Simulation summary

RuDyB₂ (space group No. 62) / r²SCAN / volume-normalized absorption cross section of a small nanosphere in water (400–700 nm) 13 μm²/μm³ / volume-normalized absorption cross section of a small nanosphere in water (700–1350 nm) 4.5 μm²/μm³
TbPo (space group Fm-3m) / r2SCAN+rVV10 / volume-normalized absorption cross section of a small nanosphere in water (400–700 nm) 21 μm²/μm³ / volume-normalized absorption cross section of a small nanosphere in water (700–1350 nm) 17 μm²/μm³
Nb₄RhS₈ (space group No. 194) / r²SCAN / volume-normalized absorption cross section of a small nanosphere in water (400–700 nm) 9.3 μm²/μm³ / volume-normalized absorption cross section of a small nanosphere in water (700–1350 nm) 6.5 μm²/μm³
SnVSc (space group No. 129) / r²SCAN / volume-normalized absorption cross section of a small nanosphere in water (400–700 nm) 14 μm²/μm³ / volume-normalized absorption cross section of a small nanosphere in water (700–1350 nm) 4.9 μm²/μm³
Bi₃Ca₄ (space group No. 220) / r2SCAN+rVV10 / volume-normalized absorption cross section of a small nanosphere in water (400–700 nm) 8.2 μm²/μm³ / volume-normalized absorption cross section of a small nanosphere in water (700–1350 nm) 9.8 μm²/μm³
Ti₂ZrMg (space group No. 99) / r²SCAN / volume-normalized absorption cross section of a small nanosphere in water (400–700 nm) 14 μm²/μm³ / volume-normalized absorption cross section of a small nanosphere in water (700–1350 nm) 3.3 μm²/μm³
HgBa₂ (space group No. 139) / r2SCAN+rVV10 / volume-normalized absorption cross section of a small nanosphere in water (400–700 nm) 40 μm²/μm³ / volume-normalized absorption cross section of a small nanosphere in water (700–1350 nm) 7.6 μm²/μm³
HfInS₂ (space group No. 160) / r²SCAN / volume-normalized absorption cross section of a small nanosphere in water (400–700 nm) 18 μm²/μm³ / volume-normalized absorption cross section of a small nanosphere in water (700–1350 nm) 8.7 μm²/μm³
SnFeCaSrO₆ (space group No. 216) / r2SCAN+U / volume-normalized absorption cross section of a small nanosphere in water (400–700 nm) 8.2 μm²/μm³ / volume-normalized absorption cross section of a small nanosphere in water (700–1350 nm) 20 μm²/μm³
ZnZrMg (space group No. 107) / r²SCAN / volume-normalized absorption cross section of a small nanosphere in water (400–700 nm) 14 μm²/μm³ / volume-normalized absorption cross section of a small nanosphere in water (700–1350 nm) 5.1 μm²/μm³
Au₆Sr₂Ge₃ (space group No. 189) / r²SCAN / volume-normalized absorption cross section of a small nanosphere in water (400–700 nm) 22 μm²/μm³ / volume-normalized absorption cross section of a small nanosphere in water (700–1350 nm) 5.1 μm²/μm³
Co₂NbSc (space group No. 123) / r²SCAN / volume-normalized absorption cross section of a small nanosphere in water (400–700 nm) 9.6 μm²/μm³ / volume-normalized absorption cross section of a small nanosphere in water (700–1350 nm) 5.0 μm²/μm³
NiLaCN (space group No. 129) / r²SCAN / volume-normalized absorption cross section of a small nanosphere in water (400–700 nm) 14 μm²/μm³ / volume-normalized absorption cross section of a small nanosphere in water (700–1350 nm) 15 μm²/μm³
Ti2GaSi3 (space group Amm2) / r²SCAN / volume-normalized absorption cross section of a small nanosphere in water (400–700 nm) 9.5 μm²/μm³ / volume-normalized absorption cross section of a small nanosphere in water (700–1350 nm) 4.6 μm²/μm³
Sn₃ZnPt₄Ca₂ (space group No. 115) / r²SCAN / volume-normalized absorption cross section of a small nanosphere in water (400–700 nm) 28 μm²/μm³ / volume-normalized absorption cross section of a small nanosphere in water (700–1350 nm) 5.4 μm²/μm³
Ba3Au4Bi2 (space group C2/m) / r2SCAN+rVV10 / volume-normalized absorption cross section of a small nanosphere in water (400–700 nm) 20 μm²/μm³ / volume-normalized absorption cross section of a small nanosphere in water (700–1350 nm) 5.6 μm²/μm³